With HSE06@PBE, we obtain for an atomically thin sheet of Bi2O2ClBr in #99 (1 monolayer) (remark: doubtful) an ionization energy of 7.98 eV.
With mBEEF, we obtain for a neutral missing molybdenum atom (site 2 of 6) in HfVMo14 in #65 (supercell of 32 atoms) a density of states within about 0.4 eV of the Fermi level of 0.657 states/eV per atom.
Calculations on a substitutional antimony impurity at the bismuth site in CaBi2O4 in #12 (sublattice concentration 1/8) with vdW-DF2 (remark: doubtful: it includes the strain energy of another functional's geometry) yield a substitution energy of 0.06 eV.
With r2SCAN, we obtain for a substitutional arsenic impurity at the nitrogen site (site 2 of 2) in wurtzite-derived ZnSiN2 (sublattice concentration 1/16) a substitution energy of 4.13 eV.